First-principles data

1. dissociation of adsorbed CH<sub>2</sub>N into CH<sub>2</sub>* and N* on Al-terminated NiAl(100): r2SCAN+rVV10//rev-vdW-DF2 (remark: not checked against measurements) energy change of the surface reaction, each species adsorbed on its own -1.20 eV
2. low-density a-InGaZnO<sub>4</sub> (ρ = 5.24 g/cm³), O atom (bonded to 1 In, 2 Ga and 1 Zn; 2.87 Å from the defect) at an O vacancy with one H 3.9 Å away (charge -1; as H on metal; the missing O was bonded to 2 In and 1 Ga; the metals nearest to the vacant site are In at 1.6 Å, In at 2.0 Å, In at 2.9 Å, In at 3.5 Å and Ga at 3.5 Å): r2SCAN (remark: not checked against measurements; a learned potential made the glass; metals trap two of the electrons, and in HSE06 such forms are almost never as stable as charge +1; without the cell's charged background, about 0.2 eV higher per unit of positive charge; with the core hole its sign may differ) O 1s binding energy shift in the initial-state approximation, relative to the O mean in the pristine film 0.47 eV, change in the atom's initial-state O 1s binding energy on introducing the defect -0.09 eV